{"compound": "In-Ga-Zn oxide (amorphous, 2:3:1 metal atomic ratio)", "system": "H atom (neighbours Ga at 1.61 Å (which has 4 O), In at 2.14 Å (4 O); nearest O at 2.45 and 2.47 Å) at an O vacancy holding one H (charge -1; as H on metal; the missing O was bonded to 1 In, 2 Ga and 1 Zn; nearest metals In at 1.6 Å, Ga at 2.0 Å, Ga at 2.1 Å, Zn at 2.7 Å and Ga at 3.5 Å)", "method": "LAK on r2SCAN geometries", "remark": "such values missed their lab check, which had only other elements; a learned potential made the glass; it may ionize in a larger cell; metals trap two of the electrons, and in HSE06 such forms are almost never as stable as charge +1", "²H QCC (C_Q) [MHz]": 0.074, "asymmetry parameter η of the electric field gradient tensor": 0.09}
{"compound": "indium zinc oxide (amorphous, 5 In per 1 Zn)", "system": "H atom (neighbours In at 1.91 Å (which has 5 O), In at 1.94 Å (5 O); nearest O at 2.67 and 2.80 Å) at interstitial H (charge -1; as H on metal; nearest metals In at 1.9 Å, In at 1.9 Å, In at 3.2 Å, In at 3.2 Å and In at 3.5 Å)", "method": "HSE06 on r2SCAN geometries", "remark": "such values missed their lab check, which had only other elements; a learned potential made the glass; usually not the lowest form at this charge; includes a lasting rearrangement of the glass", "²H QCC (C_Q) [MHz]": 0.059, "asymmetry parameter η of the electric field gradient tensor": 0.18}
{"compound": "low-density amorphous InGaZnO4 (5.53 g/cm³)", "system": "H atom (neighbours Zn at 1.72 Å (which has 3 O), In at 1.96 Å (4 O); nearest O at 2.44 and 2.46 Å) at an O vacancy with one H 2.2 Å away (charge -1; as H on metal; the missing O was bonded to 2 In and 1 Ga; the metals nearest to the vacant site are In at 1.4 Å, In at 1.9 Å, Ga at 2.9 Å, Zn at 3.0 Å and Ga at 3.1 Å)", "method": "r²SCAN", "remark": "such values missed their lab check, which had only other elements; a learned potential made the glass; it may ionize in a larger cell; metals trap two of the electrons, and in HSE06 such forms are almost never as stable as charge +1", "²H QCC (C_Q) [MHz]": -0.035, "asymmetry parameter η of the electric field gradient tensor": 0.70}
{"compound": "indium zinc oxide (amorphous, 1 In per 2 Zn)", "system": "H atom (of a hydroxyl; nearest O at 0.975 and 2.99 Å; its O has Zn at 2.01 Å (which has 4 O), Zn at 2.11 Å (4 O), In at 2.21 Å (6 O)) at interstitial H (charge -1; as a hydroxyl; nearest metals In at 2.4 Å, Zn at 2.5 Å, Zn at 2.5 Å, In at 2.6 Å and Zn at 3.4 Å)", "method": "LAK on r2SCAN geometries", "remark": "such values missed their lab check, which had only other elements; a learned potential made the glass; it may ionize in a larger cell; metals trap two of the electrons, and in HSE06 such forms are almost never as stable as charge +1", "²H QCC (C_Q) [MHz]": 0.273, "asymmetry parameter η of the electric field gradient tensor": 0.03}
{"compound": "amorphous In-Ga-Zn oxide (In:Ga:Zn = 3:1:1)", "system": "H atom (neighbours In at 1.73 Å (which has 5 O); nearest O at 2.46 and 2.49 Å) at interstitial H (charge -1; as H on metal; nearest metals In at 1.7 Å, Ga at 2.4 Å, Ga at 2.9 Å, In at 2.9 Å and In at 3.2 Å)", "method": "r²SCAN", "remark": "such values missed their lab check, which had only other elements; a learned potential made the glass; usually not the lowest form at this charge", "²H QCC (C_Q) [MHz]": 0.063, "asymmetry parameter η of the electric field gradient tensor": 0.06}
{"compound": "indium zinc oxide (amorphous, 2 In per 1 Zn)", "system": "H atom (neighbours In at 1.87 Å (which has 5 O), In at 1.99 Å (5 O); nearest O at 2.45 and 2.68 Å) at an O vacancy holding two H (charge 0; as two H on metals; the missing O was bonded to 4 In; nearest metals In at 1.9 Å, In at 2.1 Å, In at 2.4 Å, In at 2.6 Å and In at 3.4 Å)", "method": "r²SCAN", "remark": "such values missed their lab check, which had only other elements; a learned potential made the glass", "²H QCC (C_Q) [MHz]": 0.057, "asymmetry parameter η of the electric field gradient tensor": 0.15}
{"compound": "gallium zinc oxide (amorphous, 1 Ga per 1 Zn)", "system": "H atom (neighbours Ga at 1.54 Å (which has 3 O); nearest O at 2.24 and 2.56 Å) at interstitial H (charge -1; as H on metal; nearest metals Ga at 1.5 Å, Zn at 2.8 Å, Zn at 2.9 Å, Ga at 3.1 Å and Ga at 3.2 Å)", "method": "LAK on r2SCAN geometries", "remark": "such values missed their lab check, which had only other elements; a learned potential made the glass; usually not the lowest form at this charge", "²H QCC (C_Q) [MHz]": 0.076, "asymmetry parameter η of the electric field gradient tensor": 0.05}
{"compound": "amorphous In-Ga oxide (In:Ga = 2:1)", "system": "H atom (neighbours Ga at 1.57 Å (which has 3 O), In at 2.19 Å (5 O), In at 2.32 Å (5 O); nearest O at 2.40 and 2.58 Å) at an O vacancy holding one H (charge +1; as H on metal; the missing O was bonded to 2 In and 2 Ga; nearest metals In at 1.9 Å, Ga at 2.0 Å, In at 2.1 Å, Ga at 2.9 Å and Ga at 3.6 Å)", "method": "r²SCAN", "remark": "such values missed their lab check, which had only other elements; a learned potential made the glass; includes a lasting rearrangement of the glass", "²H QCC (C_Q) [MHz]": 0.073, "asymmetry parameter η of the electric field gradient tensor": 0.32}